{"compound": "ZnFeBaAs2", "space_group": "Pnma", "method": "PBE", "largest local spin magnetic moment μ_spin [Bohr magnetons]": 2.400}
{"compound": "AgCrSe2", "space_group": "R3m", "system": "+1.5% biaxial strain in the (11-20) plane", "method": "PBE", "largest local spin magnetic moment μ_spin [Bohr magnetons]": 2.808, "energy difference ΔE with respect to the unstrained lattice [meV atom⁻¹]": 3.279, "⟨σ_∥⟩ (tension positive) [GPa]": 1.730, "experimental value": "unstrained AgCrSe2 (R3m): ordered moment = 2.55 μB (for Cr, powder neutron diffraction)"}
{"compound": "VZrHf2O8", "space_group": "C2/m", "method": "PBEsol", "largest local spin magnetic moment μ_spin [Bohr magnetons]": 1.054}
{"compound": "cesium manganese trichloride", "space_group": "R-3m", "method": "PBEsol", "remark": "not the ground state", "largest local spin magnetic moment μ_spin [Bohr magnetons]": 4.422}
{"compound": "CoCuOS", "space_group": "Cm", "method": "PBEsol", "remark": "doubtful", "largest local spin magnetic moment μ_spin [Bohr magnetons]": 2.158}
{"compound": "Al2Fe15Y2", "space_group": "R-3m", "method": "PBE", "largest local spin magnetic moment μ_spin [Bohr magnetons]": 2.180}
{"compound": "In4Eu3Si6", "space_group": "P-3m1", "method": "PBE+U", "largest local spin magnetic moment μ_spin [Bohr magnetons]": 6.720}
{"compound": "Hf4Ni3PbO12", "space_group": "Pm", "method": "r2SCAN", "largest local spin magnetic moment μ_spin [Bohr magnetons]": 1.680}
{"compound": "CuVI2H", "space_group": "P2/m", "method": "HSE06", "remark": "doubtful: differences from other cells or methods may come from unequal k-meshes, smearings or other settings", "largest local spin magnetic moment μ_spin [Bohr magnetons]": 1.939}
{"compound": "MnKBO3", "space_group": "P63/mmc", "method": "PBE+U", "largest local spin magnetic moment μ_spin [Bohr magnetons]": 4.630}
{"compound": "VInRbO4", "space_group": "Imm2", "method": "PBE+U", "largest local spin magnetic moment μ_spin [Bohr magnetons]": 0.940}
{"compound": "MnAs2PO9", "space_group": "C2/c", "method": "PBE+U", "largest local spin magnetic moment μ_spin [Bohr magnetons]": 3.840}
{"compound": "IrBiBa2O6", "space_group": "Fm-3m", "method": "PBE", "largest local spin magnetic moment μ_spin [Bohr magnetons]": 1.160}
{"compound": "Mn2Sn4O9F2", "space_group": "C2/m", "method": "PBE+U", "largest local spin magnetic moment μ_spin [Bohr magnetons]": 4.660}
{"compound": "FeMnLaGe2", "space_group": "I-4m2", "method": "PBE", "largest local spin magnetic moment μ_spin [Bohr magnetons]": 2.858}
{"compound": "Fe6LiNa2F18", "space_group": "P321", "method": "PBE+U", "largest local spin magnetic moment μ_spin [Bohr magnetons]": 4.420}